DFT results

We ran HSE06 on a neutral indium monovacancy in Zr2AgIn (I4/mmm) (32-atom cell, chemical potentials of the pure elements) (remark: doubtful: it includes the strain energy of another functional's geometry) and found that its defect formation enthalpy ΔH_f is 3.0 eV.
We ran optB86b-vdW on a (100)-oriented surface of rubidium uranate (I4/mmm) (film thickness 10.8 Å) and found that its calculated lowest direct band-gap energy E_dir is 0.929 eV.
When a tellurium atom occupying a nickel lattice site in O1-nickel dioxide (substituted fraction x = 1/9) is calculated with PBEsol+DMFT, the largest long-lived d-shell local moment in the paramagnetic state is 0.299 μB and the max. d-shell μ_inst is 1.240 μB.
We ran PBEsol on a film, in (100) orientation, of V2WSi2 (roughly 10 angstroms thick, using the ordered phase's crystallographic axes, outermost vanadium atoms replaced by niobium) and found that its workfunction is 4.3 eV.